Simulation summary

ScSiTe3 [R-3] (temperature: 900, bands: hse06, doping: 19) was studied in Boltzmann transport with scattering in proportion to the density of states (r²SCAN's bands fitted to HSE06's, with spin-orbit coupling), where its n-type Seebeck coefficient S (10¹⁹ cm⁻³, 900 K, DOS-proportional scattering) equals -473 uV/K and its thermopower at 900 K for 10¹⁹ cm⁻³ hole doping with a scattering rate proportional to the density of states equals 349 uV/K.